dehydrated amorphous SiO2 with strained, exposed Si sites and 1.4 free OH/nm², C atom (bonded to 2 N, and to Si of the surface) of intact adsorbed 1,3-dimethylimidazol-2-ylidene, coverage 0.69 per nm²
functional: HSE06 ΔSCF on r²SCAN+rVV10 geometries
remark: its lab check passed, but had no case like this; one small patch, and a learned potential made the glass; the surface is metastable, as it has a lower form
core-level C 1s binding energy (from the vacuum level of the adsorbate-free surface, calibrated to one measured line): 292.58 eV

bare Ru(0001), C atom (bonded to H, 2 C and Hf; one of 5 alike) of intact adsorbed HfCp2Me2, coverage 0.99 per nm²
functional: PBEsol ΔSCF on r²SCAN+rVV10 geometries
remark: its lab check passed, but had no case like this; at best metastable, as a reacted form is lower; a charge-transfer final state, so the main line may lie higher
core-level C 1s binding energy (from the Fermi level, calibrated to one measured line): 285.21 eV

adsorbate-free Mo(110), C atom (bonded to H and 2 C, and to 2 Mo of the surface) of intact adsorbed CoCp2, coverage 0.89 per nm²
functional: RPBE ΔSCF on r²SCAN+rVV10 geometries
remark: its lab check passed, but had no case like this; partly dissociated, with a bond stretched by over 18%
core-level C 1s binding energy (from the Fermi level, calibrated to one measured line): 284.15 eV

hydroxylated α-Al2O3(0001) surface with 15.3 bridging OH groups per nm², C atom (in C2H6AlO3; bonded to 2 H, O and Al) of the adsorbed product of the step O-AlMe2* + O3 → O-AlMe(CH2-OOOH)* (earlier: AlMe3 monomer binds at O-H and loses Me as CH4), coverage 0.73 per nm²
functional: PBEsol ΔSCF on r²SCAN+rVV10 geometries
remark: its lab check passed, but had no case like this; the product may have lower forms
core-level C 1s binding energy (from the vacuum level of the adsorbate-free surface, calibrated to one measured line): 288.93 eV